DFT results

hybrid DFT (HSE06) predicts that tetragonal VRu₂Si in P4/mmm has a largest spin moment on one atom of 1.206 μB. PET-OMAD-S (machine-learned potential) gives a neutral native lanthanum interstitial (Laᵢ) in monoclinic Sr₂LaRh in Cm (36-site supercell, all Δμ = 0 relative to the elemental phases) a formation energy of 0.38 eV.